Simulation summary

formula  symmetry  method  result
ZrFeSi  P4/nmm  r2SCAN meta-GGA  imaginary dielectric function ε<sub>2</sub> (interband only) at 3 eV 12; imaginary dielectric function ε<sub>2</sub> (interband only) at 5 eV 9.1
Ba<sub>4</sub>YCo<sub>3</sub>O<sub>12</sub>  Cm  r2SCAN+U  modulus of elasticity in shear 50.1 GPa; modulus of elasticity in tension 132 GPa; Poisson's ratio 0.32; theoretical density 6.17 g/cc; bulk modulus 119 GPa; universal anisotropy index (5G_V/G<sub>R</sub> + K<sub>V</sub>/K<sub>R</sub> − 6) 0.85
ilmenite-type MnVO<sub>3</sub>  P-1  r2SCAN+U  V<sub>zz</sub> at the Mn nucleus -2.87 ×10²¹ V/m²; Mn quadrupolar asymmetry parameter η<sub>Q</sub> 0.62; magnitude of C<sub>Q</sub>(Mn) 22.9 MHz; highest zero-field quadrupole resonance frequency of the Mn nuclei 6.46 MHz; V<sub>zz</sub> at the V nucleus 3.69 ×10²¹ V/m²; V quadrupolar asymmetry parameter η<sub>Q</sub> 0.72
CsV(SO<sub>4</sub>)<sub>2</sub>  P-3  r2SCAN+U  V<sub>zz</sub> at the Cs nucleus 5.09 ×10²¹ V/m²; Cs quadrupolar asymmetry parameter η<sub>Q</sub> 0.00; magnitude of C<sub>Q</sub>(Cs) 0.422 MHz; highest zero-field quadrupole resonance frequency of the Cs nuclei 0.090 MHz; V<sub>zz</sub> at the V nucleus 7.55 ×10²¹ V/m²; V quadrupolar asymmetry parameter η<sub>Q</sub> 0.00
Sr<sub>3</sub>In<sub>4</sub>  Immm  r2SCAN meta-GGA  width of the hyperbolic frequency range 0.44 eV; mean ε2 over 800–2500 nm (interband only, no Drude term) 17
Tc<sub>3</sub>Ru  P6<sub>3</sub>/mmc  r2SCAN meta-GGA  unscreened intraband plasma energy 7.36 eV; smallest eigenvalue of the unscreened plasma frequency tensor 6.59 eV; ħω of the lowest plasmon 11.05 eV; solar-weighted absorptance of an optically thick sample 30 %; luminous transmittance of a 10 nm thick film 10 %; width of the hyperbolic frequency range 0.00 eV
Pt<sub>4</sub>B  I4<sub>1</sub>/amd  r2SCAN meta-GGA  real dielectric function ε<sub>1</sub>(633 nm) -7.5; optical dielectric constant (imaginary part, 633 nm) 15
LaCuAu  P-6m2  r2SCAN meta-GGA  elastic constant C<sub>11</sub> 127 GPa; elastic constant C<sub>12</sub> 99.5 GPa; elastic constant C<sub>13</sub> 56.7 GPa; elastic constant C<sub>33</sub> 90.3 GPa; elastic constant C<sub>44</sub> 20.4 GPa